First-principles data

Calculations on a neutral nickel vacancy defect (Vac_Ni) (site 1 of 2) in Mg5CuNi2O8 [No. 123] (32-atom supercell) with MS1 yield a DOS within ~0.4 eV of EF of 0.124 states/eV per atom, a spin polarization P close to the Fermi level of 14.42 %, a net spin magnetic moment per cell of 4.896 μ_B and a largest atomic spin magnetic moment of 1.695 μ_B. Calculations on the (11-20) surface of BaRhO6I [P312] (5.2 Å film) with HSE06 hybrid DFT yield an ionization potential (IP) of 6.62 eV. With HSE06 hybrid DFT, we obtain for a neutral fluorine vacancy defect (Vac_F) (next to 2 Li and 1 Mn) in Li2MnF5 [No. 15] (32-atom supercell) a computed width of the largest electronic gap close to EF of 2.752 eV, a computed occupied-unoccupied gap of 2.752 eV, a net spin magnetic moment per cell of 1 μ_B and a largest atomic spin magnetic moment of 4.291 μ_B. With r2SCAN meta-GGA, we obtain for Hf substituting for Ca (next to 6 Ba and 6 Ca) in Ba2Ca7 [P-31m] (4.76% Hf) a DOS within ~0.4 eV of EF of 1.288 states/eV per atom. With BLYP, we obtain for the (010) Fe4Co4PtNi surface [No. 38] (3.6 Å thin film) a net magnetization of 1.99 μB/atom. Calculations on the (010) KCl2 surface [No. 12] (8.6 Å thin film) with HSE12 yield a computed direct band gap of 3.986 eV. With PET-OMat-S (machine-learned potential), we obtain for Li4Ga4S4TeSe3 [P1] a ΔEf of -0.93 eV atom⁻¹. Calculations on the (11-20) Hf2WTiC4 surface [No. 160] (6.3 Å thin film) with r2SCAN meta-GGA yield an average distance from each atom to its closest neighbor of 2.076 angstrom, a height difference between the highest and lowest nuclei in the film of 4.803 angstrom and a smallest interatomic separation of 1.986 angstrom.